DFT results

Fe3Ge [Pm-3m]; PBEsol; unit-cell edge length a: 3.584 angstrom; crystallographic density D_x: 8.664 g/cc; average nearest-neighbour interatomic distance: 2.534 angstrom [measured: a = 3.66 Å (cubic L1_2 (ε1))]